First-principles data

formula & space group & system & method & remark & formation energy [eV] \\
\hline
Cu2HgSnS2Se2 & C2 & neutral Sn-on-Hg antisite, 32-atom cell, from the pure elements & HSE06 & doubtful: it includes the strain energy of another functional's geometry & 0.68 \\
orthorhombic MoTiW2Se8 & Pmm2, orthorhombic & neutral Se vacancy (next to 2 Ti and 1 W), 24-atom supercell, elemental reference states & vdW-DF-cx & doubtful: it includes the strain energy of another functional's geometry & 2.24 \\